First-principles data

Compound; Case; Theory; Remark; Thermodynamic threshold (T = 0 K) [eV]
the gas-phase dissociative electron attachment e⁻ + MeN=CH2 → CH2NCH2 + H⁻; parent molecule: N-methylmethanimine; PBE0-D3(BJ)//ωB97X-D3(BJ); not checked against measurements; 2.95